Computed values

NaRuF6 (R-3), Rh substituting for Ru, 1 in 4 by DFT-HSE06 -> calculated gap between filled and empty levels 2.169 eV, net spin moment of the cell 11 μB, largest spin moment on one atom 2.284 μB
ordered InP0.5As0.25Sb0.25 (P-4m2), Si-for-Sb substitution, 1 of 4 replaced by HSEsol -> calculated gap between filled and empty levels 0.000 eV
B2F8V (C2/m), O-for-F substitution (site 3 of 3), 6.25% O doping by HSE12s -> calculated gap between filled and empty levels 3.414 eV, net spin moment of the cell 5 μB, largest spin moment on one atom 2.471 μB
In3GaSb4 (I-42m), neutral Ga vacancy, 40-atom cell by DFT-PBEsol -> calculated gap between filled and empty levels 0.000 eV
O4VZr (C2/m) by DFT-r2SCAN -> calculated gap between filled and empty levels 0.923 eV
InAl7P2As6 (Pm), Cd substituting for Al (site 6 of 7), 1 in 14 by DFT-HSE06 -> calculated gap between filled and empty levels 0.000 eV
Bi4GeS7 (Cm), neutral vacant Bi site (site 4 of 4), cell size N_atoms = 36 by M06-SX -> calculated gap between filled and empty levels 0.999 eV, net spin moment of the cell 1 μB, largest spin moment on one atom 0.221 μB
As5Ga5In2P2 (Imm2), neutral vacant As site (site 5 of 5), cell size N_atoms = 28 by DFT-PBEsol -> calculated gap between filled and empty levels 0.000 eV
ordered Ta0.25Nb0.75As0.125P0.875 (Amm2), Mo-for-Nb substitution (site 4 of 4), 1 of 12 replaced by DFT-HSE06 -> calculated gap between filled and empty levels 0.000 eV
ordered Cd0.2Hg0.8S0.5Se0.5 (Cm) by r2SCAN+D4 -> calculated gap between filled and empty levels 0.000 eV
CaLu2O4 (Cmcm), Sb-for-Ca substitution, 1 of 4 replaced by PBE0-1/3 -> calculated gap between filled and empty levels 3.025 eV, net spin moment of the cell 1 μB, largest spin moment on one atom 0.181 μB
Cs7KCd4Pb4 (P1), far pair by DFT (LDA) -> calculated gap between filled and empty levels 0.027 eV
chalcopyrite AgInTe2, Mn-for-Ag substitution, 1 of 8 replaced by N12 -> calculated gap between filled and empty levels 0.000 eV
AsPbRb (P63mc), Au-for-Pb substitution, 1 of 8 replaced by DFT-PBEsol (remark: doubtful: the moment doesn't fit the electron count, so bands are partly filled on this k-mesh) -> calculated gap between filled and empty levels 0.000 eV
Cd2Zn2Se3Te (Pm), P substituting for Se (site 5 of 6), 1 in 12 by DFT-HSE06 -> calculated gap between filled and empty levels 0.000 eV
kesterite-type Cu2Se4SnZn by N12-SX -> calculated gap between filled and empty levels 0.765 eV
Cu2HgSiS2Se2 (Fmm2), Fe substituting for Si, 1 in 4 by DFT-PBEsol (remark: doubtful: the moment doesn't fit the electron count, so bands are partly filled on this k-mesh) -> calculated gap between filled and empty levels 0.000 eV
CdCu2Se3SnTe (Cm) by DFT-HSE06 -> calculated gap between filled and empty levels 0.576 eV
Ge2Si7Sn5 (P1), neutral vacant Sn site (site 1 of 5), cell size N_atoms = 42 by DFT-HSE06 -> calculated gap between filled and empty levels 0.000 eV
Ge2In2O7 (Fd-3m), P-for-O substitution (2-fold site), 1 of 28 replaced by DFT-PBEsol (remark: doubtful) -> calculated gap between filled and empty levels 0.000 eV
TaP (I41md), Mn substituting for Ta, 25% Mn by HISS (remark: doubtful: the moment doesn't fit the electron count, so bands are partly filled on this k-mesh) -> calculated gap between filled and empty levels 0.000 eV, net spin moment of the cell 2.593 μB, largest spin moment on one atom 4.043 μB
Cd7Se3Te4 (R3m), Br-for-Te substitution (site 1 of 4), 1 of 12 replaced by DFT (LDA) -> calculated gap between filled and empty levels 0.000 eV
AuK3Sn4 (Pmmn), Sb-for-Sn substitution (site 2 of 2), 1 of 16 replaced by DFT-HSE06 -> calculated gap between filled and empty levels 0.000 eV
tetragonal PdS, Sb-for-Pd substitution (site 2 of 3), 1 of 16 replaced by DFT-PBEsol -> calculated gap between filled and empty levels 0.000 eV